| formula | symmetry | case | theory | remark | isotropic ³¹P hyperfine coupling a [MHz] | axial ³¹P hyperfine coupling b (A∥ = a + 2b) [MHz] |
|---|---|---|---|---|---|---|
| zinc-blende indium phosphide | F-43m | nearest-neighbor Vac_In–S_P pair, charge 0, spin 1, about Cs symmetry, nucleus: P with 3 In at 2.55 to 2.56 Å, with the most spin, mean of 2 alike | HSE06 | the ground state is unsure; the isotropic part lacks core polarization | 129 | 120 |
| zinc-blende gallium phosphide | - | nearest-neighbor H_i–Cd_Ga pair, charge -1, spin 1/2, about C3v symmetry, nucleus: P with 3 Ga at 2.32 to 2.33 Å and 1 Cd at 2.50 Å, 5.6 Å from the atom with the most spin, mean of 3 alike | DD-PBE0 on HSE06 geometries | this charge is never the stable one; the isotropic part lacks core polarization | 46.9 | 4.51 |